At the r²SCAN level, a (0001) slab of Sc₂Ta₂C₃ (space group #166) shows a surface energy of 1.2 J/m2.

At the r²SCAN level, a (100) slab of Sc₅Si₂Te₂ (space group #64) shows a surface energy of 0.4 J/m2.

According to r²SCAN+rVV10, a (201̄) slab of Ta₄MoS₁₀ (space group #8) has a surface energy of 0.2 J/m2.

At the r²SCAN+rVV10 level, a (411) slab of PdP₄F₁₂ (space group #217) shows a surface energy of 0.1 J/m2.